Relaxed structures from a DFT study of Hf on Al's site next to Y on Al's site in Al2O3 (R-3c)

They can include metastable forms and reference structures, such as a clean host or a free molecule. Learned potentials proposed many of the starting structures, and made any amorphous part.

A periodic cell (Al74HfO114Y, charge -1), relaxed in r2SCAN:
190
Lattice="4.7594 10.9914 -4.332 7.1392 -9.6175 -4.332 -11.8986 -1.3739 -4.332" pbc="T T T"
O -0.739 -1.476 -11.902
O 1.667 0.117 -11.874
O -0.905 1.38 -11.913
Al 0.012 0.008 -11.066
Al -0.002 -2.726 -10.591
Al -2.375 1.37 -10.587
Al 2.394 1.34 -10.51
O -1.673 -5.324 -9.773
O 3.117 -2.865 -9.751
O -1.654 -2.834 -9.759
O -4.009 -1.252 -9.762
O -4.017 1.264 -9.755
O -3.831 4.11 -9.757
O -3.852 -4.103 -9.742
O 0.925 -4.088 -9.749
O 0.728 -1.26 -9.734
O 5.496 -1.306 -9.729
O -1.45 0.008 -9.745
O 0.729 1.266 -9.728
O -1.646 2.842 -9.743
O 3.053 2.899 -9.658
O 0.899 4.128 -9.747
O -1.652 5.338 -9.738
O 3.299 -0.068 -9.631
O 5.606 1.205 -9.595
Al -4.771 -5.486 -8.9
Al -0.02 -5.45 -8.93
Al -2.376 -1.362 -8.91
Al 2.371 -1.407 -8.87
Al 7.147 -1.381 -8.884
Al 4.754 2.721 -8.91
Al -4.758 2.751 -8.926
Al 0.001 2.751 -8.898
Al -2.392 6.792 -8.88
Al -4.733 -8.236 -8.427
Al -2.386 -4.116 -8.427
Al 2.379 -4.137 -8.423
Al -4.757 0 -8.428
Al 0.004 0.003 -8.415
Al 4.756 -0.013 -8.355
Al 9.517 0.01 -8.421
Al -2.374 4.096 -8.425
Al 2.386 4.123 -8.398
Al -4.838 8.232 -8.435
O -3.052 -8.353 -7.605
O -5.484 -6.769 -7.58
O -0.838 -6.626 -7.568
O -3.323 -5.483 -7.586
O 1.448 -5.509 -7.588
O -5.5 -4.249 -7.587
O -0.728 -4.188 -7.6
O 4.025 -4.24 -7.579
O -3.095 -2.632 -7.588
O 1.655 -2.647 -7.583
O 6.405 -2.643 -7.571
O -5.62 -1.406 -7.646
O -0.92 -1.365 -7.581
O 8.593 -1.361 -7.584
O -3.105 -0.101 -7.578
O 1.64 -0.121 -7.557
O -5.473 1.54 -7.648
O -0.728 1.487 -7.579
O 4.028 1.486 -7.563
O 8.795 1.488 -7.58
O -3.289 2.753 -7.579
O 1.444 2.751 -7.569
O 6.223 2.754 -7.562
O -5.468 4.047 -7.623
O -0.732 4.005 -7.578
O 4.04 4.013 -7.576
O 8.8 4.009 -7.574
O -7.875 5.621 -7.596
O -3.108 5.595 -7.574
O 1.646 5.601 -7.571
O -5.697 6.867 -7.578
O -3.111 8.163 -7.637
O 3.841 -1.397 -7.538
O 6.414 -0.138 -7.542
O -0.921 6.834 -7.532
O -0.786 -9.556 -6.981
Al -4.74 -2.769 -6.765
Al -7.147 1.502 -6.85
Al 4.755 5.494 -6.756
Al -7.132 -6.88 -6.741
Al -2.427 -6.85 -6.703
Al 2.397 -6.863 -6.725
Al 4.758 -2.762 -6.721
Al 0.005 -2.74 -6.747
Al 9.515 -2.706 -6.742
Al -2.366 1.382 -6.736
Al 2.376 1.372 -6.736
Al 7.141 1.373 -6.733
Al -4.77 5.502 -6.739
Al 0.004 5.477 -6.726
Al -2.347 9.544 -6.626
Al -4.767 -5.487 -6.252
Al -0.021 -5.494 -6.267
Al 4.762 -5.498 -6.251
Al -2.373 -1.374 -6.265
Al 0.008 2.749 -6.257
Al 4.762 2.748 -6.256
Al -9.581 2.849 -6.327
Al -4.753 2.76 -6.27
Al 2.36 6.866 -6.265
Al 7.141 6.851 -6.262
Al 2.409 -9.611 -6.208
Al 2.393 -1.374 -6.234
Al 7.12 -1.364 -6.233
Al -2.37 6.833 -6.242
Y -7.191 -1.32 -5.889
O -8.676 1.528 -5.612
O -9.217 -1.607 -5.487
O -6.075 0.406 -5.535
O 3.092 2.657 -5.452
O -6.428 2.793 -5.527
O 3.138 -8.126 -5.381
O 0.911 -6.895 -5.437
O 5.679 -6.862 -5.411
O -1.649 -5.598 -5.394
O 3.104 -5.617 -5.418
O 7.847 -5.58 -5.431
O -8.796 -4.042 -5.417
O -3.954 -4.047 -5.428
O 0.72 -4.023 -5.429
O 5.478 -4.016 -5.411
O -6.067 -3.01 -5.372
O 3.284 -2.781 -5.426
O -1.452 -2.743 -5.421
O -4.02 -1.499 -5.416
O 0.732 -1.498 -5.42
O 5.474 -1.496 -5.404
O -1.636 0.111 -5.426
O 3.106 0.123 -5.414
O -3.756 1.424 -5.404
O 0.915 1.375 -5.426
O 5.686 1.373 -5.418
O -1.618 2.652 -5.405
O -4.026 4.238 -5.416
O 0.725 4.247 -5.426
O 5.491 4.244 -5.435
O -1.462 5.479 -5.398
O 3.294 5.516 -5.449
O 0.72 6.757 -5.408
O 5.482 6.751 -5.431
O 3.072 8.341 -5.413
O 0.924 9.604 -5.42
Al -9.53 -0.015 -4.694
Al 4.78 -8.236 -4.564
Al -2.357 -4.129 -4.577
Al 2.366 -4.141 -4.583
Al -4.616 0.031 -4.553
Al 0.003 -0.005 -4.585
Al -2.38 4.117 -4.564
Al 2.383 4.14 -4.618
Al 4.708 8.214 -4.58
Al 4.756 0.001 -4.514
Al 2.385 -6.889 -4.082
Al -4.742 -2.808 -4.086
Al -0.016 -2.754 -4.109
Al 4.734 -2.749 -4.091
Hf -7.252 1.224 -4.073
Al -2.342 1.394 -4.087
Al 2.365 1.399 -4.109
Al -0.014 5.502 -4.089
Al 4.775 5.526 -4.127
O 1.649 -5.4 -3.261
O -0.925 -4.119 -3.259
O 3.833 -4.14 -3.251
O 1.623 -2.902 -3.272
O -5.523 -1.275 -3.301
O -0.743 -1.272 -3.271
O 3.941 -1.305 -3.318
O -3.24 -0.023 -3.253
O 1.415 -0.003 -3.297
O 4.019 1.365 -3.322
O 1.608 2.897 -3.308
O 3.817 4.197 -3.345
O 1.634 5.43 -3.266
O -3.109 -2.871 -3.246
O -5.333 1.222 -3.182
O -0.73 1.265 -3.247
O -3.092 2.866 -3.24
O -0.925 4.13 -3.244
Al 2.304 -1.422 -2.476
Al -2.367 -1.394 -2.405
Al -0.005 2.754 -2.416
Al -0.013 -0.016 -1.93
O 0.779 -1.469 -1.12
O -1.657 -0.113 -1.08
O 0.694 1.506 -1.103
